Simulation summary

Ta(NtBu)(NEt2)3 adsorbed on bare monoclinic HfO2(-111), coverage 0.57 per nm², intact by HSE06-D3//r²SCAN+rVV10 (remark: not checked against measurements) => adsorption energy (negative if bound) -2.99 eV
thermal atomic layer deposition of Mo on Mo(110) from MoO2F2 and HCHO, with MoO2F2 dosed first, doses: 10 Pa for 2 s then 100 Pa for 10 s, with 5 s purges by a mean-field microkinetic model on rev-vdW-DF2 (worse than guessing on published processes) (remark: this model missed its lab check; saturation is unsure, as dense layers rebuild the surface; no growth of Mo, with solid MoO2 favoured; that may be false, as this functional puts deposition too far uphill) => net Mo growth per cycle (300 °C) 0.00 atoms/nm², net Mo growth per cycle (400 °C) 0.00 atoms/nm²
clean W(110) surface, reaction Hf(NMe2)4 → Hf(NMe2)3* + NMe2* (Hf(NMe2)4 = tetrakis(dimethylamido)hafnium) at a full inhibitor layer of isopropanol (bound by iPrOH → C3H7O* + ½ H2; 4.0 per nm²), 1.48 nm² cell, gas at 10 Pa by transition-state theory on rev-vdW-DF2//r²SCAN+rVV10 (remark: not checked against measurements; from a constrained structure, not a true saddle; the product can fall back, so it assumes a further step that takes 1 s; with estimated vibrations) => log10 of the net rate per site in s⁻¹, ignoring competing reactions (150 °C) -38.8, log10 of the net rate per site in s⁻¹, ignoring competing reactions (250 °C) -35.2, log10 of the net rate per site in s⁻¹, ignoring competing reactions (350 °C) -32.7
MoHfGe in Pnma, r2SCAN structure, axes b < a < c by r²SCAN with spin–orbit coupling => ballistic conductance per area (across the (111) plane) 0.286 ×10¹⁵ S/m²
reaction SiCH3* + H* → CH4* + Si* on Ru/Si-terminated CsCl-type RuSi(110) by optB88-vdW//rev-vdW-DF2 (remark: the same calculation in rev-vdW-DF2 missed its lab check) => activation barrier from the separately adsorbed reactants 2.47 eV
initially bare amorphous InGaZnO4, after replacing 6.0 O per nm² by S, 1.16 nm² cell by r²SCAN+rVV10 (remark: a rebuilt layer, which a real surface needn't reach; from a provisional projection; one patch of a glass that a learned potential made) => mean ICOHP of the intact back bonds to O before the modification (surface In bonded to 1 S of the added atoms) -4.04 eV, mean ICOHP of the intact back bonds to O after the modification (surface In bonded to 1 S of the added atoms) -3.78 eV
Er-doped zinc-blende GaN (4.17% of cations replaced), stress-free, one quasi-random Ga46Er2N48 cell by r²SCAN+rVV10 (remark: not checked against measurements) => energy relative to the wurtzite phase 19.6 meV per formula unit
beta-Si3N4 in P63/m, Mg_Si, charge 0, spin 1, about Cs symmetry, nucleus: Mg with 4 N at 1.91 to 2.02 Å, part of the defect, 1.98 Å from the atom with the most spin by r²SCAN on HSE06 geometries (remark: the sign means little, as η is near 1) => quadrupole coupling eQVzz/h of ²⁵Mg -10.0 MHz